ReWSe3Te in P3m1, No. 156 was studied in rVV10, where its magnetic moment per atom equals 0.03 μB/atom. Fe2Pd in Fd-3m was studied in EAM (force field), where its B_0 equals 188 GPa.